## Zr12O3N (P312, no. 149)
DFT-r2SCAN results
atomic volume: 18.1 Å³ per atom